{"compound": "GeSiCSn", "space_group": "No. 160", "method": "r2SCAN+rVV10", "remark": "doubtful: it includes the strain energy of another functional's geometry", "ΔEf [eV per atom]": 0.39}
{"compound": "zinc silicate-II", "method": "SevenNet-0+D3(BJ) (machine-learned potential)", "ΔEf [eV per atom]": -2.09, "measured": "Zn2SiO4 (willemite, R-3): formation enthalpy -379.8 kcal/mol (298 K)"}
{"compound": "ZrTiMo2Si4", "space_group": "Pmm2", "method": "DFT (PBE)", "ΔEf [eV per atom]": -0.33}
{"compound": "ordered Ta0.5Nb0.5P", "space_group": "No. 44", "method": "DFT (PBEsol)", "ΔEf [eV per atom]": -1.07}